First-principles data

Q: What does rev-vdW-DF2 give for the surface reaction Al(C₂H₅)₂Br* → Al(C₂H₅)₂* + Br* on the Al-terminated γ-TiAl(110) surface (remark: a reactant or product has no intact minimum; further bonds break past the saddle)?
A: The Al-Br distance in the transition state (breaking bond) is 3.27 Å, the magnitude of the transition state's imaginary frequency (rigid slab) is 13 cm-1, the net Bader charge on the adsorbate in the transition state is -1.33 e and the zero-point correction to the forward barrier is -0.01 eV.

Q: What does rev-vdW-DF2 give for AlHBr* → AlH* + Br* on the Al-terminated Al₃Ta(110) surface?
A: The Al-Br distance in the transition state (breaking bond) is 3.65 Å, the magnitude of the transition state's imaginary frequency (rigid slab) is 34 cm-1, the net Bader charge on the adsorbate in the transition state is -1.07 e and the zero-point correction to the forward barrier is -0.04 eV.

Q: What does rev-vdW-DF2 give for the reaction AlBr* → Al* + Br* on W(110) (remark: an earlier saddle may be higher)?
A: The Al-Br distance in the transition state (breaking bond) is 3.17 Å, the magnitude of the transition state's imaginary frequency (rigid slab) is 64 cm-1, the net Bader charge on the adsorbate in the transition state is 0.09 e and the zero-point correction to the forward barrier is -0.01 eV.

Task: estimate the rev-vdW-DF2 result for AlBr₂Cl* → AlBrCl* + Br* on the Al-terminated Al₃Ti(110) surface.
Answer: Al-Br distance in the transition state (breaking bond) 3.06 Å, magnitude of the transition state's imaginary frequency (rigid slab) 47 cm-1, net Bader charge on the adsorbate in the transition state -1.40 e and zero-point correction to the forward barrier -0.01 eV